Simulation summary

- CuV5C2 (space group Immm, No. 71), fixed V5AuC2 cell: BEEF-vdW theoretical bandgap energy 0.00 eV